Cd on Si's site in zinc-blende SiGe (space group F-43m) (an ordered alloy, charge 0, spin 1, about C3v symmetry, nucleus: Cd with 4 Ge at 2.50 to 2.60 Å, part of the defect, 2.6 Å from the atom with the most spin) was studied in r2SCAN on HSE06 geometries (remark: the ground state is unsure; probably depends on the cell's size; the isotropic part lacks core polarization), where its isotropic ¹¹¹Cd hyperfine coupling a equals 105 MHz and its axial ¹¹¹Cd hyperfine coupling b (A∥ = a + 2b) equals 24.8 MHz.